Simulation summary

When Ru on the Rh site (Ru_Rh) in rhodium triarsenide (RhAs3) [Im-3] (1 in 8) is calculated with PBEsol, the substitution energy is 0.71 eV.
When IrPt2Ni9 [P4/mmm] is calculated with r²SCAN, the density of states within about 0.4 eV of the Fermi energy is 1.131 states/eV per atom, the near-E_F spin polarization is -64.03 % and the highest spin magnetic moment among all atomic sites is 0.923 μB.